At the r2SCAN+rVV10 on rev-vdW-DF2 geometries level, an ordered monolayer of the phosphonic acid C11H26NO3P (R-PO(OH)2 → RPO3H* + ½ H2, R = 11-aminoundecyl) on (111) face of bare copper (3.64 × 10¹⁴ molecules/cm², 1 per cell) (remark: not checked against measurements) shows an energy of reaction per attached molecule starting from the unfunctionalised substrate and the gas (negative if downhill) of -2.60 eV and a work function Φ of the uncoated substrate of 4.95 eV.